First-principles data

[PBEsol] Ag diffusion along the fcc Rh Σ3[1-10](112) STGB (remark: the same calculation in r2SCAN missed its lab check): relative energy of substitutional Ag, referenced to the most stable Ag state there = 0.00 eV, E(Ag_Rh + V_Rh pair) − E(most stable Ag state there) = 1.38 eV, relative stability of the Ag interstitial/interstitialcy (energy above the lowest-energy Ag state there) = 2.96 eV
[RPBE] Ag diffusion along the Σ3 (111)[1-10] symmetric tilt grain boundary in bcc Mo (remark: the same calculation in r2SCAN missed its lab check): relative energy of substitutional Ag, referenced to the most stable Ag state there = 0.00 eV, E(Ag_Mo + V_Mo pair) − E(most stable Ag state there) = 0.86 eV, relative stability of the Ag interstitial/interstitialcy (energy above the lowest-energy Ag state there) = 1.02 eV
[r2SCAN] Ag diffusion in bulk Ru (remark: this method missed its lab check): relative energy of substitutional Ag, referenced to the most stable Ag state there = 0.00 eV, E(Ag_Ru + V_Ru pair) − E(most stable Ag state there) = 2.43 eV